{"compound": "bare β-Ga2O3(010)", "system": "Mo atom (bonded to 6 C, and to Ga of the surface) of intact adsorbed Mo(CO)6, coverage 0.73 per nm²", "method": "HSE06 ΔSCF on r2SCAN+rVV10 geometries", "remark": "not checked against measurements; the surface is metastable, as it has a lower form; less sure for a transition metal in a compound", "Mo 3d5/2 chemical shift relative to Mo bonded to 6 C in gas-phase hexacarbonylmolybdenum(0) [eV]": 0.23}
{"compound": "4H-SiC", "space_group": "P63mc", "system": "C on Si's site next to P on Si's site, on the quasi-cubic site of Si and the quasi-cubic site of Si, net spin 1 μB at charge 0 and 0 μB at charge -1", "method": "HISS + one-dimensional multiphonon theory with HSE06 coupling", "remark": "one charge is never the lowest (negative U); such values missed their lab check badly, and real capture can be far faster", "direct NMP electron capture cross section, 300 K, charge state 0 [cm²]": 2.7e-15}
{"compound": "an O vacancy near the interface of GeO2 on Ge(001)", "system": "2.7 Å into the amorphous GeO2 from interface 1, at a site bonded to 2 Ge, Fermi level at the VBM of Ge, against O2 molecules", "method": "HSE06", "remark": "one site in one model; includes a wider rearrangement of the stack; the carrier is trapped on other atoms nearby; its rebonding leaves an atom further out short of a bond; a charge may be bound only by the small cell; not checked against measurements", "ΔEf, charge state -1 [eV]": 4.53}
{"compound": "amorphous Ga-Zn oxide (Ga:Zn = 1:1)", "system": "O atom (bonded to 2 Ga and 1 Zn; 3.51 Å from the defect) at interstitial H (charge +1; as a hydroxyl; nearest metals Ga at 2.4 Å, Zn at 2.6 Å, Zn at 2.6 Å, Ga at 2.6 Å and Zn at 2.7 Å)", "method": "HSE06 on r2SCAN geometries", "remark": "such values missed their lab check; a learned potential made the glass", "C_Q (e²qQ/h) of ¹⁷O [MHz]": 5.57}
{"compound": "amorphous mixed oxide of indium, gallium and zinc in the atomic proportions 3:1:1", "system": "O atom (neighbours Zn at 2.01 Å (which has 5 O), Zn at 2.07 Å (4 O), In at 2.11 Å (5 O), Zn at 2.13 Å (5 O)), defect-free, quenched sample 8", "method": "r2SCAN", "remark": "not checked against measurements; a learned potential made the glass", "initial-state O 1s core-level shift (CLS) from the mean O binding energy in the defect-free film [eV]": -0.31}
{"compound": "wurtzite GaN", "space_group": "P63mc", "system": "P on N's site next to interstitial H, net spin 1 μB at charge 0 and 0 μB at charge -1, in a metastable form at charge 0", "method": "DD-r2SCAN", "remark": "one charge is never the lowest (negative U); such barriers missed their lab check, and real ones can be far lower", "classical electron capture barrier at charge 0 from the configuration coordinate diagram [eV]": 0.11, "electron capture barrier from Marcus theory (initial charge state 0) [eV]": 0.25}
{"compound": "amorphous Ga-Zn oxide (Ga:Zn = 1:5)", "system": "O atom (bonded to 1 Ga and 3 Zn; to 1 Ga and 2 Zn without the defect; 3.48 Å from the defect) at interstitial H (charge +1; as a hydroxyl; nearest metals Zn at 2.4 Å, Zn at 2.5 Å, Zn at 2.6 Å, Zn at 2.6 Å and Ga at 2.8 Å)", "method": "r2SCAN", "remark": "such values missed their lab check; a learned potential made the glass", "C_Q (e²qQ/h) of ¹⁷O [MHz]": -1.60, "EFG asymmetry parameter η": 0.81}
{"compound": "hydroxylated m-HfO₂(-111) (2.3 terminal OH nm⁻², 2.3 bridging OH nm⁻²)", "system": "reaction O-H* + AlBr3 → O-AlBr2* + HBr (first ligand exchange), 1.31 nm² cell", "method": "r2SCAN+rVV10", "remark": "this method missed its lab check on barriers; a lower path may exist; other bonds change too; the saddle covers only part of the step; the saddle may be that of another motion", "activation energy measured from the first image of the path [eV]": 1.06, "barrier height measured from the separated reactants [eV]": -2.17, "overall barrier height including desorption, max(Ej − Ei) over all states i and later states j [eV]": 1.25}
{"compound": "clean C54 TiSi₂(001) surface", "system": "surface Si atom (bonded to 3 Ti, and to O of the adsorbate; 0.1 Å above the adsorbate-free surface's top heavy atom) beside reacted MoOCl4 (split into Cl2Mo (on Si and Ti), O (on Si and Ti) and 2 × Cl (on Ti)), coverage 0.64 per nm²", "method": "RPBE ΔSCF on r2SCAN+rVV10 geometries", "remark": "its lab check passed, but had no case like this; the thin slab distorts; the surface is metastable, as it has a lower form; other products may be lower", "Si 2p3/2 BE (vs. EF, one-point calibration to experiment) [eV]": 99.92, "Si 2p3/2 binding energy shift relative to the substrate peak [eV]": 0.84}
{"compound": "breaking of the silicon–germanium bond of SiH₂(GeH₃)-GeH₃, a cluster mimicking SiGe, by the F⁻ anion with the NH₄⁺ cation in water", "system": "3 further explicit waters, etchant at 1 mol/L, its parts already together, associative path", "method": "r2SCAN-D4/SMD//B3LYP-D4", "remark": "this method missed its lab check; the change with temperature is unreliable; ωB97M-V's barriers for Ge and SiGe are far above those from measured etch rates", "log10 of the Eyring rate constant per bond (s⁻¹) at 80 °C and 1 M preassociated etchant": -1.0}
{"compound": "β-Si₃N₄(0001) with surface densities of 6.0 nm⁻² for NH₂ and 6.0 nm⁻² for NH", "system": "band of the C-H stretch of CH3 bonded to N (mixed with the symmetric C-H stretch of CH3 bonded to N; the lower in wavenumber of 2 such; one mode per cell) at the reacting site before the step N-Hf(NH2)(NMe2)2* + NH3 → N-Hf(NH2)2(NMe2)* + HNMe2 (earlier: Hf(NMe2)4 binds at N-H and loses NMe2 as HNMe2, then NH3 replaces the grafted group's NMe2 with NH2, releasing HNMe2), 1.5 nm² cell", "method": "rev-vdW-DF2", "remark": "not checked against measurements", "surface-normal component of the infrared intensity per cell [km/mol]": 28}
{"compound": "Si(100)-(2×1):H,OH (one of each per dimer, OH at the same end of every dimer in a row)", "system": "band of the antisymmetric deformation of CH3 bonded to Si (6 modes per cell) at the reacting site after the step O-H* + SiMe3(NMe2) → O-SiMe3* + HNMe2, 1.2 nm² cell", "method": "PBEsol", "remark": "not checked against measurements; the product may have lower forms", "surface-normal component of the infrared intensity per cell [km/mol]": 7.3}
{"compound": "Ge–O bond-breaking reaction between HF and Ge(OH)₃-OH with participation of H₃O⁺ under aqueous conditions", "system": "3 further explicit waters, etchant at 1 mol/L, its parts already together, associative path", "method": "ωB97M-V/SMD//B3LYP-D4", "remark": "this method missed its lab check; the change with temperature is unreliable", "log10 of the Eyring rate constant per bond (s⁻¹) at 80 °C and 1 M preassociated etchant": 6.3}
{"compound": "Si2CN4", "space_group": "Aea2", "system": "Y on C's site", "method": "DD-RSH-CAM", "remark": "this method missed its lab check on levels", "zero-phonon energy for electron capture at a centre of charge 0 [eV]": 3.74, "Franck–Condon shift for electron capture at charge 0 [eV]": 1.62, "peak photon energy emitted if electron capture by the 0 charge state is radiative [eV]": 2.12, "luminescence band width at 300 K for capture of an electron by the defect with charge 0 [eV]": 0.84}
{"compound": "Nb₂N", "space_group": "No. 162", "system": "Fᵢ, another low site, F next to 6 Nb and 8 N, 2.18 Å from the nearest ideal Nb site", "method": "r2SCAN", "nearest F–Nb separation [Å]": 2.37, "nearest F–N separation [Å]": 2.56}
{"compound": "α-AlF3(01-12) with one added AlF3 unit", "system": "reaction Al(OiPr)* + F* + iPrOH(g) → Al(OiPr)2* + HF(g) at the added Al atom (originally bonded to 5 F), 1.92 nm² cell", "method": "rev-vdW-DF2//r2SCAN+rVV10", "remark": "not checked against measurements", "reaction energy of ligand uptake [eV]": -0.08}
{"compound": "anatase TiO₂", "space_group": "No. 141", "system": "(Mg(Ti) + Y(Ti)) complex, charge -1, atom: Y with 6 O at 2.12 to 2.27 Å, part of the defect", "method": "r2SCAN", "ground-state partial charge on yttrium from Bader analysis [e]": 2.22}
{"compound": "ZrC", "space_group": "No. 225", "system": "O trapped at a vacancy of Zr, O next to 5 Zr, host C displaced off the lattice sites", "method": "r2SCAN", "O Bader charge [e]": -1.41, "O Bader volume [Å3]": 12.2}
{"compound": "MgO", "system": "(B(Mg) + V(O)) complex, charge 0, spin 1/2, about Cs symmetry, nucleus: O with 1 B at 1.50 Å and 5 Mg at 2.09 to 2.40 Å, 1.5 Å from the atom with the most spin, mean of 2 alike", "method": "r2SCAN on HSE06 geometries", "¹⁷O CQ [MHz]": -4.01, "integrated spin magnetization in the atom's Voronoi volume [electrons]": 0.024}
{"compound": "TiN(111) with a complete NH monolayer at the would-be N positions", "system": "Al atom (in AlCl2; bonded to 2 Cl, and to 2 N of the surface) of the adsorbed product of the step N-H* + AlCl3 → N-AlCl2* + HCl, coverage 1.08 per nm²", "method": "RPBE ΔSCF on r2SCAN+rVV10 geometries", "remark": "its lab check passed, but had no case like this; an idealized termination; its calibration, in a metal, may not carry over; the product may have lower forms", "Al 2p3/2 BE (vs. EF, one-point calibration to experiment) [eV]": 74.15}
{"compound": "interstitially incorporated Si in amorphous W₆₄B₂₀N₁₆", "system": "relaxed from the largest voids, mean over sites", "method": "r2SCAN", "remark": "a learned potential made the glass", "Bader charge of Si at its equilibrium site [e]": 0.56, "Bader volume of Si at rest [Å3]": 11.1, "on-site magnetic moment of silicon in its relaxed configuration [μ_B]": 0, "dNN of Si at its relaxed site [Å]": 1.96}
{"compound": "gaseous CuCl(C2H4)", "system": "name: chloro(ethylene)copper", "method": "G0W0@ωB97X-D3(BJ)//ωB97X-D3(BJ)", "remark": "not checked against measurements", "vertical ionization energy from occupied level 13 (counted from the HOMO, degenerate levels as one) [eV]": 22.8, "vertical ionization energy from occupied level 14 (counted from the HOMO, degenerate levels as one) [eV]": 26.3}
{"compound": "bixbyite In₂O₃", "space_group": "No. 206", "system": "Ru(In), charge +1, spin 1, on the In site with 6 O at a mean 2.18 Å, about Ci symmetry, nucleus: O with 1 Ru at 1.97 Å and 3 In at 2.22 to 2.30 Å, 1.97 Å from the atom with the most spin, mean of 2 alike", "method": "HSE06", "smallest-magnitude principal value of the ¹⁷O hyperfine tensor [MHz]": -6.04, "¹⁷O principal hyperfine coupling constant (middle by magnitude) [MHz]": 6.54, "¹⁷O principal hyperfine coupling constant (largest in magnitude) [MHz]": -8.83, "core-polarization contribution to the ¹⁷O isotropic hyperfine coupling constant [MHz]": 5.61}
{"compound": "B1 CaO with 8 substitutional Sr on the Ca sublattice per 16-formula-unit supercell", "system": "one quasi-random cell, stress-free, space group P1, pseudocubic axes a ≤ b ≤ c, single domain at 0 K and fixed strain", "method": "r2SCAN+rVV10 with PBEsol's Born charges and ε∞", "remark": "this method missed its lab check", "average static permittivity ⟨εs⟩": 18.8, "a-axis static dielectric constant": 19.3, "static permittivity in the b direction": 18.5, "static k value in the c direction": 18.5}